Within GGA-PBE, Rb2LiBiCl6 [P4/mmm] is found to have a directionally averaged hole effective mass (harmonic mean) of 0.217 m₀. SiH [No. 164] ((0001) in-plane biaxial strain of -3%) was studied in r2SCAN+D3(BJ) (remark: without LO-TO splitting), where its ω_max(Γ) equals 2207 cm^-1. ThAu [No. 63] ((001) in-plane biaxial strain of +1.5%) was studied in GGA-PBEsol, where its V/N equals 25.4 Å³ per atom. SnZnO2 [No. 99] was studied in mBJ, where its electron effective mass m* equals 0.58 m₀. GaAl2P3 [No. 119] was studied in GGA-PBEsol, where its V/N equals 20.3 Å³ per atom. ordered Si0.5Sn0.5 [No. 160] was studied in GGA-PBEsol, where its V/N equals 26.8 Å³ per atom. Within GGA-PBE, α-Si3N4 [P31c] (+2.4% uniaxial strain along [0001], other dimensions held) is found to have a mean nearest-neighbour (NN) spacing of 1.751 Å, a shortest Si–neighbor distance in the first coordination shell of 1.747 Å and a maximum first-shell Si–neighbour separation r_max of 1.780 Å. α-Mg3Sb2 (lattice parameters set to Mg3Bi2 values) was studied in DFT-LDA, where its computed bandgap equals 0.00 eV. Experimentally, unstrained Mg3Sb2 (P-3m1) has a band gap of 0.8 eV. Within GGA-PBEsol, D022 VPt3 [I4/mmm] (-3% uniaxial strain along [110], other dimensions held) (remark: doubtful) is found to have a strain energy of 22.67 meV/atom. Cs2TlFeF6 [No. 225] was studied in GGA-PBE, where its V/N equals 20.6 Å³ per atom. SiGe [R-3m] (-2% uniaxial strain along [11-20]) was studied in GGA-PBEsol, where its strain energy equals 3.993 meV/atom and its uniaxial stress (tension positive) equals -2.986 GPa. Within HSE06@PBE, NaO4I [No. 88] (uniaxial [110] strain of +1.2%) is found to have a computed minimum direct energy gap of 4.020 eV. Within GGA-PBE, ordered Mg0.5Cd0.5B2C2 [No. 10] is found to have a V/N of 10.3 Å³ per atom. Within PET-MAD-S 1.6 (machine-learned potential), Li5As [No. 155] is found to have a lowest zone-center optical phonon frequency (negative if imaginary) of 116.0 cm^-1. Cu3Au-type MnNi3 (+1% biaxial strain in (111), no Poisson relaxation) was studied in GGA-PBEsol, where its net magnetic moment μ equals 1.15 μB/atom. Experiment gives unstrained MnNi3 (Cu3Au type, Pm-3m) a saturation moment per atom of 1.1 μB (0 K, ordered). Within GGA-PBEsol, TiTa2Nb2N5 [No. 139] is found to have a ΔHf of -1.32 eV/atom.